Relaxed structures from a DFT study of these cases:
- an N vacancy with added H near the interface of Al2O3 on GaN(0001)
- an N vacancy near the interface of Al2O3 on GaN(0001)

They can include metastable forms and reference structures, such as a clean host or a free molecule. Learned potentials proposed many of the starting structures, and made any amorphous part.

A periodic cell (Al52Ga75H5N74O79, charge +2), relaxed in r2SCAN:
285
Lattice="11.4785 0 0 -0.4415 11.47 0 -0.3313 -0.3754 23.6772" pbc="T T T"
N 7.84 5.496 0.039
N 0.781 10.092 0.041
N 8.727 2.461 0.109
N 2.513 4.006 0.076
N 10.937 4.784 0.109
N 6.941 8.555 0.147
N 6.527 0.177 0.225
N 0.324 1.687 0.194
N 4.733 6.265 0.171
N 3.889 9.369 0.186
N 1.668 7.067 0.275
N 10.021 7.833 0.3
N 9.142 10.898 0.28
Ga 5.147 1.487 0.659
Ga 2.146 2.194 0.687
Ga 7.337 3.735 0.66
Ga 4.299 4.465 0.737
Ga 2.532 10.633 0.73
Ga 8.286 0.738 0.838
Ga 10.46 3.007 0.753
Ga 1.204 5.229 0.761
Ga 9.553 5.992 0.773
Ga 6.543 6.751 0.758
Ga 3.484 7.583 0.784
Ga 0.311 8.373 0.798
Ga 5.656 9.838 0.807
Ga 10.95 11.34 0.791
Ga 8.653 9.099 0.857
N 5.174 1.444 2.66
N 2.096 2.209 2.674
N 10.496 2.971 2.72
N 7.382 3.725 2.671
N 4.289 4.492 2.714
N 9.59 5.998 2.733
N 6.511 6.788 2.73
N 2.524 10.626 2.709
N 10.945 11.365 2.749
N 8.278 0.695 2.773
N 1.211 5.268 2.755
N 3.425 7.573 2.768
N 0.314 8.333 2.782
N 8.685 9.104 2.783
N 5.629 9.865 2.752
Ga 1.653 7.058 3.186
Ga 3.424 0.948 3.323
Ga 5.63 3.213 3.322
Ga 2.542 3.972 3.348
Ga 7.815 5.489 3.344
Ga 4.755 6.262 3.34
Ga 9.989 7.792 3.298
Ga 6.499 0.194 3.356
Ga 0.342 1.692 3.355
Ga 8.714 2.486 3.357
Ga 10.915 4.744 3.369
Ga 6.925 8.574 3.384
Ga 3.861 9.384 3.356
Ga 0.791 10.119 3.402
Ga 9.163 10.886 3.385
N 6.516 0.192 5.311
N 3.428 0.966 5.291
N 0.346 1.66 5.322
N 8.737 2.474 5.319
N 5.633 3.233 5.289
N 2.525 4.006 5.319
N 10.936 4.754 5.335
N 7.829 5.507 5.303
N 4.734 6.283 5.303
N 9.841 7.765 5.252
N 6.902 8.587 5.332
N 3.859 9.378 5.318
N 9.18 10.868 5.339
N 0.819 10.052 5.357
H 10.657 8.271 5.577
Ga 4.313 4.49 5.943
Ga 8.289 0.688 5.963
Ga 5.195 1.462 5.954
Ga 2.092 2.186 5.987
Ga 10.497 2.923 5.988
Ga 7.396 3.729 5.956
Ga 9.573 5.978 5.987
Ga 6.531 6.79 5.954
Ga 3.56 7.603 5.994
Ga 8.628 9.131 5.983
Ga 5.632 9.899 5.971
Ga 2.576 10.691 5.985
Ga 10.946 11.339 6.011
Ga 1.173 5.117 6.073
Ga 1.021 8.266 6.091
N 8.302 0.664 7.91
N 5.182 1.449 7.895
N 2.1 2.196 7.937
N 10.528 2.946 7.939
N 7.423 3.737 7.9
N 4.318 4.506 7.875
N 9.618 6.015 7.913
N 6.548 6.809 7.89
N 3.438 7.569 7.914
N 0.415 8.289 7.921
N 8.773 9.083 7.911
N 5.641 9.88 7.908
N 2.546 10.631 7.922
N -0.064 -0.112 7.953
N 1.227 5.253 7.979
Ga 5.648 3.227 8.518
Ga 4.792 6.28 8.515
Ga 6.983 8.61 8.535
Ga 6.522 0.205 8.569
Ga 3.436 0.935 8.603
Ga 0.353 1.659 8.647
Ga 8.741 2.445 8.554
Ga 2.596 3.955 8.577
Ga 10.891 4.734 8.614
Ga 7.846 5.522 8.574
Ga 10.086 7.785 8.563
Ga 3.88 9.379 8.568
Ga 0.806 10.09 8.636
Ga 9.199 10.875 8.59
Ga 1.707 7.028 8.653
N 5.641 3.252 10.434
N 4.791 6.317 10.421
N 6.496 0.247 10.507
N 3.407 0.921 10.544
N 8.749 2.447 10.482
N 2.61 3.968 10.517
N 7.826 5.531 10.522
N 10.092 7.752 10.514
N 6.999 8.661 10.453
N 3.863 9.371 10.49
N 9.226 10.881 10.525
N 0.353 1.629 10.63
N 10.886 4.737 10.564
N 1.715 7.016 10.591
N 0.812 10.01 10.581
Ga 1.233 5.2 11.037
Ga 7.403 3.715 11.063
Ga 4.39 4.551 11.091
Ga 6.524 6.864 11.092
Ga 3.509 7.587 11.116
Ga 8.788 9.103 11.097
Ga 5.648 9.922 11.08
Ga 8.289 0.664 11.191
Ga 5.157 1.519 11.182
Ga 2.131 2.201 11.226
Ga 10.48 2.917 11.165
Ga 2.547 10.609 11.227
Ga 9.545 6.024 11.287
Ga 0.346 8.234 11.277
Ga -0.505 11.265 11.314
H 8.328 0.598 12.721
O 6.596 7.391 12.843
O 4.787 1.947 12.942
O 7.322 3.362 12.876
O 4.791 4.787 12.918
O 1.107 5.028 12.853
O 3.896 7.51 12.903
O 9.092 8.957 12.917
O 5.34 10.002 12.884
O 1.833 2.452 13.05
O 10.396 3.004 13.087
O 9.045 6.132 13.131
O -0.238 10.71 13.098
O 2.561 10.831 13.096
O 0.232 7.849 13.163
Al 8.154 7.677 13.679
Al 5.607 3.31 13.754
Al 0.507 3.593 13.81
Al 5.308 8.39 13.825
Al 8.726 2.903 13.9
Al 4.043 6.066 13.932
Al 0.847 6.382 13.958
Al 4.168 10.901 13.95
Al 10.576 9.207 14.087
Al 1.138 11.139 14.326
Al 2.845 2.4 14.532
O 8.655 1.329 14.754
O -0.283 5.23 14.834
O 2.441 6.197 14.763
Al 9.347 5.734 14.918
O 6.972 8.629 14.858
O 5.538 0.482 15.011
O 4.118 3.606 14.989
O 4.259 9.428 14.979
O 5.092 6.863 15.074
O 9.647 7.625 15.101
O 3.051 0.738 15.212
O 0.424 0.779 15.199
O 6.656 2.983 15.226
O 8.978 4.021 15.191
O 0.709 9.612 15.232
O 9.442 10.252 15.221
Al 10.148 0.51 15.384
O 1.365 3.145 15.364
Al 7.027 1.179 15.597
O 7.539 5.953 15.655
Al 7.959 9.652 15.951
Al 6.508 7.326 16.139
Al 7.457 4.232 16.289
Al 4.502 0.848 16.501
Al 2.435 6.51 16.507
Al 0.625 1.997 16.648
Al -0.142 5.097 16.641
O 7.252 11.103 16.569
Al 4.331 3.971 16.721
Al 4.079 9.173 16.669
O 10.323 1.485 16.84
O 0.743 6.561 16.856
O 2.606 8.227 16.856
Al 0.971 9.066 16.888
O 9.74 5.831 16.975
Al 9.614 7.614 17.024
O 7.968 8.28 17.09
O 6.142 1.454 17.21
O 3.801 2.374 17.269
O 5.908 4.539 17.358
O 3.207 5.215 17.421
O 5.331 8.066 17.36
O 10.755 8.908 17.437
O 0.032 3.597 17.523
O 3.976 10.765 17.469
O 8.49 3.833 17.78
Al 9.523 2.46 18.038
Al 7.128 0.373 18.086
O 1.512 1.415 18.137
O 1.544 9.851 18.474
Al 9.049 5.368 18.706
O 8.477 1.187 18.77
Al 3.264 2.315 18.949
O 9.686 7.223 19.018
Al 5.06 7.682 19.068
Al 10.262 9.317 19.111
Al 1.524 -0.022 19.203
Al 5.874 4.64 19.181
O 5.896 10.799 19.262
O -0.639 11.034 19.302
Al 0.299 3.473 19.387
O 2.127 3.68 19.382
Al 2.91 5.327 19.374
O 4.631 6.015 19.431
O 3.737 8.818 19.448
O 8.676 10.128 19.381
Al 4.083 10.66 19.364
O 10.545 2.209 19.498
O 10.681 4.958 19.499
O 1.648 6.647 19.452
O 3.382 0.606 19.611
Al 9.854 0.51 19.684
O 4.791 3.273 19.663
O 7.512 5.213 19.707
Al 1.929 8.45 19.651
Al -0.212 6.677 19.832
O 6.485 8.096 19.948
Al 7.101 9.69 19.869
O 0.097 8.517 20.089
O 1.566 -0.281 21.143
O 0.518 3.607 21.322
O 3.017 5.152 21.313
O 3.969 10.629 21.337
O 9.318 0.64 21.419
O 6.711 2.076 21.353
Al 5.22 2.938 21.529
O 5.785 4.766 21.543
O 2.021 8.643 21.481
O 3.398 2.288 21.567
O 8.937 3.86 21.584
Al 7.579 5.13 21.632
O 10.784 6.333 21.581
O 7.226 9.76 21.645
Al 3.153 0.461 21.664
O 8.005 6.917 21.735
Al 2.222 3.641 21.842
O 4.815 7.642 21.755
O 10.015 9.265 21.761
Al 0.458 9.591 21.751
Al 8.33 2.134 21.89
Al 10.588 4.522 21.878
Al 6.615 8.069 21.877
Al 4.462 5.896 21.971
Al 3.651 9.005 21.993
Al 9.61 7.53 22.139
Al 8.751 10.484 22.131
H -0.031 1.287 22.849
H 6.231 -0.224 22.88
H 1.332 6.721 22.929
N 3.078 0.513 23.655
N 5.246 2.866 23.656

A periodic cell (Al52Ga75H5N74O79, charge +2), relaxed in r2SCAN:
285
Lattice="11.4785 0 0 -0.4415 11.47 0 -0.3313 -0.3754 23.6772" pbc="T T T"
N 7.846 5.504 0.039
N 0.788 10.091 0.042
N 8.741 2.461 0.104
N 2.521 4.01 0.092
N 10.94 4.799 0.116
N 6.539 0.17 0.227
N 0.337 1.696 0.189
N 4.735 6.265 0.179
N 6.958 8.555 0.153
N 3.899 9.356 0.19
N 1.671 7.07 0.263
N 10.038 7.843 0.3
N 9.151 10.897 0.28
Ga 7.358 3.74 0.649
Ga 5.163 1.479 0.652
Ga 2.164 2.185 0.661
Ga 10.471 3.019 0.745
Ga 4.321 4.462 0.716
Ga 1.212 5.25 0.749
Ga 2.541 10.62 0.72
Ga 8.298 0.737 0.836
Ga 9.554 6.017 0.779
Ga 6.546 6.756 0.762
Ga 3.468 7.572 0.81
Ga 0.33 8.37 0.827
Ga 5.665 9.828 0.812
Ga 10.958 11.345 0.783
Ga 8.674 9.097 0.875
N 5.191 1.435 2.663
N 2.128 2.142 2.658
N 10.514 2.992 2.712
N 7.433 3.735 2.664
N 4.374 4.478 2.699
N 1.044 5.458 2.729
N 9.546 6.056 2.739
N 6.499 6.798 2.731
N 2.535 10.588 2.698
N 10.946 11.403 2.735
N 8.288 0.7 2.771
N 3.412 7.552 2.779
N 0.325 8.375 2.788
N 8.708 9.109 2.805
N 5.642 9.856 2.757
Ga 3.467 0.849 3.335
Ga 5.733 3.183 3.325
H 1.558 4.845 3.349
Ga 6.52 0.177 3.363
Ga 0.344 1.712 3.363
Ga 8.741 2.478 3.364
Ga 10.796 4.777 3.382
Ga 7.801 5.515 3.356
Ga 4.755 6.277 3.359
Ga 10.026 7.824 3.378
Ga 6.949 8.574 3.397
Ga 3.878 9.352 3.361
Ga 0.778 10.152 3.393
Ga 9.174 10.896 3.391
Ga 2.924 3.619 3.466
Ga 1.65 7.169 3.457
N 6.518 0.177 5.313
N 3.426 0.935 5.295
N 0.35 1.697 5.317
N 8.748 2.474 5.321
N 5.649 3.221 5.286
N 2.561 3.975 5.306
N 10.942 4.765 5.325
N 7.839 5.518 5.309
N 4.741 6.287 5.309
N 10.066 7.804 5.332
N 6.964 8.586 5.342
N 3.854 9.349 5.315
N 0.788 10.108 5.34
N 9.185 10.884 5.341
Ga 11.376 -0.076 6.006
Ga 8.288 0.683 5.969
Ga 5.195 1.442 5.958
Ga 2.093 2.163 6.011
Ga 10.506 2.957 5.993
Ga 7.416 3.736 5.963
Ga 4.354 4.503 5.962
Ga 1.213 5.235 5.98
Ga 9.594 6.03 5.981
Ga 6.536 6.803 5.962
Ga 3.46 7.576 5.956
Ga 0.291 8.373 6.004
Ga 8.733 9.104 5.982
Ga 5.641 9.871 5.968
Ga 2.546 10.629 5.989
N -0.074 -0.097 7.948
N 8.293 0.668 7.914
N 5.174 1.449 7.894
N 2.096 2.199 7.942
N 10.522 2.953 7.938
N 7.416 3.738 7.902
N 4.318 4.507 7.876
N 1.224 5.266 7.916
N 9.603 6.02 7.915
N 6.536 6.814 7.894
N 3.409 7.567 7.876
N 0.352 8.305 7.922
N 8.765 9.09 7.921
N 5.628 9.878 7.903
N 2.531 10.63 7.922
Ga 5.643 3.225 8.522
Ga 4.771 6.298 8.5
Ga 6.976 8.617 8.529
Ga 3.862 9.369 8.547
Ga 6.513 0.202 8.567
Ga 3.429 0.93 8.601
Ga 8.737 2.449 8.555
Ga 2.579 3.974 8.553
Ga 10.895 4.747 8.587
Ga 7.837 5.525 8.573
Ga 1.674 7.054 8.59
Ga 10.054 7.784 8.598
Ga 0.792 10.09 8.627
Ga 9.191 10.88 8.593
Ga 0.344 1.666 8.65
N 5.631 3.254 10.435
N 4.777 6.325 10.408
N 6.988 8.668 10.449
N 6.486 0.251 10.505
N 3.399 0.924 10.541
N 8.742 2.453 10.483
N 2.598 3.979 10.497
N 10.88 4.746 10.546
N 7.813 5.535 10.523
N 1.695 7.029 10.549
N 10.07 7.755 10.536
N 3.851 9.372 10.474
N 9.217 10.887 10.529
N 0.345 1.635 10.628
N 0.799 10.016 10.575
Ga 1.224 5.217 11.017
Ga 7.394 3.719 11.062
Ga 4.378 4.559 11.077
Ga 6.509 6.871 11.083
Ga 3.488 7.589 11.098
Ga 8.771 9.112 11.105
Ga 5.631 9.924 11.071
Ga 8.278 0.669 11.19
Ga 5.146 1.521 11.183
Ga 2.123 2.212 11.211
Ga 10.475 2.929 11.156
Ga 2.536 10.609 11.217
Ga 9.534 6.023 11.286
Ga 0.336 8.237 11.266
Ga -0.513 11.27 11.314
H 8.308 0.606 12.721
O 1.105 5.039 12.838
O 6.585 7.395 12.838
O 4.775 1.949 12.947
O 7.318 3.365 12.876
O 4.784 4.788 12.907
O 3.882 7.511 12.889
O 9.079 8.964 12.925
O 5.324 10.007 12.877
O 1.835 2.463 13.037
O 10.397 3.014 13.081
O 9.037 6.134 13.132
O -0.246 10.714 13.099
O 2.552 10.831 13.087
O 0.229 7.854 13.155
Al 5.606 3.315 13.75
Al 8.143 7.677 13.675
Al 0.513 3.6 13.799
Al 5.295 8.397 13.815
Al 8.729 2.908 13.895
Al 4.038 6.069 13.92
Al 0.847 6.388 13.948
Al 4.157 10.912 13.948
Al 10.571 9.206 14.084
Al 1.135 11.133 14.32
Al 2.856 2.398 14.511
O 8.663 1.335 14.753
O -0.279 5.236 14.831
O 2.439 6.198 14.759
Al 9.348 5.739 14.915
O 6.966 8.632 14.855
O 5.548 0.48 15.008
O 4.121 3.611 14.984
O 4.251 9.434 14.975
O 5.085 6.867 15.065
O 9.648 7.628 15.1
O 3.065 0.736 15.199
O 0.433 0.777 15.202
O 6.657 2.985 15.224
O 8.979 4.026 15.188
O 0.71 9.607 15.229
O 9.445 10.255 15.224
Al 10.155 0.512 15.384
O 1.373 3.143 15.352
Al 7.034 1.182 15.593
O 7.537 5.956 15.653
Al 7.959 9.653 15.946
Al 6.504 7.329 16.131
Al 7.459 4.234 16.285
Al 4.511 0.849 16.495
Al 2.438 6.511 16.502
Al 0.635 2.003 16.642
Al -0.138 5.104 16.637
O 7.258 11.106 16.567
Al 4.332 3.973 16.715
Al 4.08 9.176 16.664
O 10.332 1.493 16.838
O 0.746 6.57 16.856
O 2.61 8.226 16.856
Al 0.972 9.059 16.885
O 9.742 5.834 16.974
Al 9.614 7.618 17.02
O 7.968 8.284 17.088
O 6.148 1.456 17.208
O 3.806 2.375 17.263
O 5.91 4.54 17.355
O 3.208 5.215 17.419
O 5.332 8.068 17.356
O 10.757 8.909 17.437
O 0.048 3.605 17.521
O 3.98 10.768 17.468
O 8.493 3.836 17.778
Al 9.525 2.461 18.036
Al 7.133 0.374 18.083
O 1.524 1.419 18.138
O 1.55 9.851 18.471
Al 9.052 5.372 18.704
O 8.482 1.188 18.769
Al 3.261 2.313 18.939
O 9.689 7.225 19.018
Al 5.066 7.682 19.064
Al 10.267 9.318 19.111
Al 1.529 -0.023 19.201
Al 5.877 4.64 19.175
O 5.902 10.8 19.26
O -0.633 11.036 19.298
Al 0.303 3.477 19.385
O 2.132 3.681 19.391
Al 2.915 5.329 19.372
O 4.636 6.016 19.429
O 3.743 8.817 19.447
O 8.682 10.13 19.382
Al 4.09 10.658 19.362
O 10.55 2.212 19.496
O 10.684 4.959 19.5
O 1.653 6.647 19.453
O 3.391 0.609 19.616
Al 1.936 8.451 19.649
Al 9.86 0.51 19.681
O 4.794 3.273 19.662
O 7.513 5.214 19.707
Al -0.208 6.679 19.831
O 6.491 8.096 19.947
Al 7.107 9.69 19.868
O 0.104 8.519 20.088
O 1.573 -0.281 21.142
O 6.72 2.078 21.348
O 0.521 3.61 21.331
O 3.024 5.155 21.317
O 3.978 10.624 21.338
O 9.326 0.64 21.418
Al 5.228 2.939 21.519
O 5.789 4.767 21.549
O 2.029 8.643 21.481
O 3.404 2.291 21.579
O 8.942 3.864 21.585
Al 7.584 5.135 21.63
O 10.791 6.337 21.58
O 7.231 9.762 21.644
Al 3.164 0.459 21.655
O 8.017 6.92 21.735
Al 2.227 3.646 21.84
O 4.827 7.64 21.76
O 10.023 9.269 21.758
Al 0.465 9.591 21.753
Al 8.34 2.135 21.884
Al 10.591 4.531 21.881
Al 6.626 8.071 21.881
Al 4.468 5.899 21.977
Al 3.659 9 21.997
Al 9.622 7.536 22.142
Al 8.757 10.484 22.131
H -0.019 1.301 22.844
H 6.243 -0.237 22.882
H 1.336 6.74 22.919
N 3.094 0.505 23.65
N 5.264 2.858 23.656

A periodic cell (Al52Ga75H5N74O79, charge +1, net moment 1 μB), relaxed in r2SCAN:
285
Lattice="11.4785 0 0 -0.4415 11.47 0 -0.3313 -0.3754 23.6772" pbc="T T T"
N 7.878 5.494 0.029
N 0.798 10.096 0.028
N 8.752 2.463 0.11
N 2.531 4.008 0.068
N 10.961 4.789 0.114
N 4.777 6.255 0.127
N 6.981 8.559 0.139
N 6.555 0.189 0.219
N 0.344 1.691 0.198
N 1.701 7.07 0.23
N 3.925 9.396 0.153
N 10.054 7.833 0.288
N 9.164 10.893 0.288
Ga 5.168 1.488 0.665
Ga 2.164 2.202 0.699
Ga 7.364 3.739 0.665
Ga 4.32 4.463 0.715
Ga 6.58 6.752 0.736
Ga 3.525 7.589 0.711
Ga 2.548 10.641 0.712
Ga 8.313 0.741 0.849
Ga 10.483 3.014 0.766
Ga 1.232 5.244 0.766
Ga 9.587 6.003 0.794
Ga 0.349 8.366 0.8
Ga 5.695 9.844 0.789
Ga 10.973 11.341 0.799
Ga 8.697 9.087 0.881
N 3.538 7.595 2.647
N 5.187 1.441 2.662
N 2.112 2.219 2.679
N 10.513 2.981 2.725
N 7.399 3.73 2.673
N 4.307 4.477 2.684
N 1.235 5.279 2.727
N 6.573 6.79 2.701
N 5.687 9.877 2.732
N 2.533 10.641 2.685
N 10.966 11.37 2.748
N 8.301 0.699 2.78
N 9.625 6.014 2.751
N 0.367 8.328 2.752
N 8.741 9.09 2.808
Ga 1.729 7.065 3.229
Ga 3.43 0.951 3.338
Ga 5.643 3.211 3.325
Ga 4.826 6.238 3.258
Ga 3.905 9.424 3.276
Ga 6.521 0.199 3.365
Ga 0.356 1.698 3.361
Ga 8.733 2.491 3.37
Ga 2.548 3.993 3.36
Ga 10.95 4.756 3.387
Ga 7.855 5.494 3.356
Ga 10.068 7.797 3.384
Ga 6.97 8.572 3.389
Ga 0.804 10.105 3.404
Ga 9.186 10.886 3.399
N 4.71 6.289 5.243
Ga 3.177 7.482 5.177
N 6.494 0.162 5.318
N 3.4 0.932 5.304
N 0.339 1.676 5.323
N 8.725 2.468 5.329
N 5.615 3.226 5.291
N 2.494 4.033 5.33
N 10.929 4.754 5.346
N 7.813 5.521 5.312
N 10.063 7.79 5.34
N 6.953 8.581 5.335
N 3.827 9.324 5.264
N 9.178 10.872 5.349
N 0.778 10.038 5.358
Ga 5.169 1.442 5.949
Ga 4.287 4.51 5.922
Ga 6.479 6.805 5.941
Ga 8.271 0.671 5.963
Ga 2.084 2.211 5.982
Ga 10.496 2.949 5.987
Ga 7.385 3.735 5.952
Ga 9.577 6.014 5.976
Ga 8.731 9.088 5.977
Ga 5.599 9.836 5.953
Ga 2.531 10.609 5.974
Ga 10.942 11.363 6.003
Ga 1.17 5.295 6.068
Ga 0.317 8.266 6.061
H 3.381 7.679 7.13
N 8.28 0.662 7.914
N 5.159 1.448 7.895
N 2.082 2.205 7.94
N 10.504 2.947 7.945
N 7.398 3.736 7.901
N 4.296 4.517 7.868
N 9.588 6.017 7.925
N 6.513 6.812 7.887
N 8.745 9.084 7.925
N 5.606 9.874 7.902
N 2.522 10.625 7.926
N -0.083 -0.101 7.955
N 1.196 5.254 8.024
N 0.325 8.313 7.996
N 3.4 7.585 8.138
Ga 8.72 2.445 8.547
Ga 5.62 3.23 8.508
Ga 4.783 6.267 8.538
Ga 6.956 8.614 8.525
Ga 6.5 0.202 8.556
Ga 3.407 0.938 8.59
Ga 0.335 1.668 8.642
Ga 2.566 3.971 8.572
Ga 10.867 4.736 8.613
Ga 7.821 5.524 8.563
Ga 10.027 7.781 8.617
Ga 3.862 9.428 8.622
Ga 0.78 10.093 8.644
Ga 9.181 10.875 8.587
Ga 1.605 7.042 8.675
N 5.618 3.256 10.431
N 4.771 6.318 10.446
N 6.475 0.248 10.502
N 3.385 0.927 10.544
N 8.727 2.45 10.482
N 2.592 3.974 10.526
N 7.8 5.534 10.524
N 6.974 8.665 10.454
N 3.845 9.389 10.536
N 9.206 10.885 10.531
N 0.334 1.636 10.635
N 10.858 4.741 10.577
N 1.678 7.028 10.624
N 10.054 7.751 10.562
N 0.793 10.021 10.6
Ga 1.208 5.205 11.037
Ga 7.379 3.718 11.057
Ga 4.368 4.551 11.099
Ga 6.504 6.868 11.097
Ga 3.48 7.591 11.126
Ga 8.758 9.112 11.112
Ga 5.635 9.929 11.093
Ga 8.267 0.669 11.184
Ga 5.136 1.523 11.174
Ga 2.112 2.211 11.226
Ga 10.458 2.922 11.161
Ga 2.523 10.625 11.243
Ga 9.517 6.018 11.299
Ga 0.318 8.245 11.296
Ga -0.526 11.274 11.316
H 8.295 0.607 12.716
O 4.786 1.947 12.943
O 7.309 3.373 12.878
O 4.773 4.786 12.93
O 1.095 5.028 12.861
O 6.585 7.395 12.852
O 3.882 7.513 12.916
O 9.069 8.972 12.936
O 5.347 10.004 12.903
O 1.822 2.454 13.061
O 10.381 3.004 13.091
O 9.024 6.135 13.148
O -0.254 10.715 13.105
O 2.554 10.849 13.115
O 0.214 7.861 13.191
Al 8.141 7.681 13.686
Al 5.597 3.313 13.754
Al 0.492 3.592 13.809
Al 5.298 8.386 13.832
Al 8.713 2.908 13.898
Al 4.026 6.067 13.942
Al 0.832 6.383 13.96
Al 4.168 10.896 13.954
Al 10.563 9.213 14.092
Al 1.126 11.159 14.323
Al 2.827 2.416 14.548
O 8.64 1.333 14.754
O -0.301 5.238 14.838
O 2.423 6.204 14.777
Al 9.333 5.739 14.928
O 6.961 8.627 14.873
O 5.52 0.485 15.02
O 4.109 3.613 15.002
O 4.246 9.425 14.987
O 5.082 6.859 15.082
O 9.64 7.631 15.113
O 0.401 0.802 15.177
O 3.025 0.762 15.24
O 6.644 2.987 15.233
O 8.971 4.019 15.196
O 0.708 9.644 15.244
O 9.435 10.252 15.233
Al 10.13 0.51 15.378
O 1.345 3.162 15.376
Al 7.013 1.181 15.6
O 7.528 5.949 15.661
Al 7.953 9.649 15.962
Al 6.5 7.322 16.145
Al 7.457 4.228 16.299
Al 4.488 0.853 16.508
Al 2.416 6.502 16.524
Al 0.611 1.98 16.644
Al -0.163 5.066 16.639
O 7.244 11.105 16.569
Al 4.343 3.977 16.732
Al 4.066 9.166 16.675
O 10.313 1.444 16.854
O 0.741 6.497 16.913
O 2.581 8.227 16.863
Al 0.976 9.121 16.899
O 9.727 5.832 16.971
Al 9.62 7.618 17.031
O 7.968 8.278 17.1
O 6.137 1.454 17.215
O 3.805 2.384 17.282
O 5.919 4.54 17.375
O 3.233 5.229 17.43
O 5.323 8.063 17.363
O 10.769 8.909 17.442
O -0.023 3.558 17.52
O 3.971 10.764 17.467
O 8.497 3.827 17.782
Al 9.551 2.466 18.039
Al 7.138 0.385 18.088
O 1.499 1.406 18.123
O 1.559 9.871 18.482
Al 9.062 5.367 18.701
O 8.484 1.199 18.776
Al 3.298 2.333 18.97
O 9.701 7.231 19.013
Al 5.074 7.687 19.076
Al 10.268 9.311 19.122
Al 1.528 -0.007 19.211
Al 5.896 4.642 19.204
O 5.902 10.805 19.255
O -0.63 11.026 19.319
Al 0.307 3.468 19.388
O 2.132 3.685 19.357
Al 2.923 5.33 19.373
O 4.649 6.02 19.45
O 3.75 8.825 19.445
O 8.681 10.133 19.356
Al 4.089 10.672 19.359
O 10.558 2.201 19.513
O 10.704 4.963 19.468
O 1.674 6.654 19.462
O 3.388 0.619 19.6
Al 1.942 8.457 19.649
Al 9.859 0.506 19.683
O 4.811 3.273 19.668
O 7.538 5.22 19.706
Al -0.191 6.674 19.817
O 6.508 8.102 19.937
Al 7.112 9.7 19.863
O 0.115 8.514 20.084
O 1.58 -0.266 21.143
O 6.738 2.073 21.344
O 0.537 3.617 21.314
O 3.04 5.144 21.299
O 3.986 10.649 21.317
O 9.331 0.632 21.42
Al 5.249 2.933 21.542
O 5.82 4.761 21.517
O 2.042 8.664 21.47
O 3.413 2.295 21.552
O 8.965 3.856 21.576
Al 7.613 5.131 21.637
O 10.797 6.326 21.564
O 7.242 9.769 21.636
Al 3.166 0.473 21.669
O 8.028 6.921 21.725
O 4.84 7.652 21.737
O 10.025 9.266 21.743
Al 2.237 3.646 21.85
Al 0.474 9.602 21.751
Al 8.355 2.132 21.893
Al 10.61 4.522 21.898
Al 4.495 5.896 21.933
Al 6.644 8.075 21.875
Al 3.678 9.024 21.971
Al 9.634 7.529 22.135
Al 8.766 10.482 22.143
H 6.263 -0.198 22.874
H -0.009 1.293 22.854
H 1.339 6.714 22.886
N 3.098 0.526 23.648
N 5.273 2.863 23.642
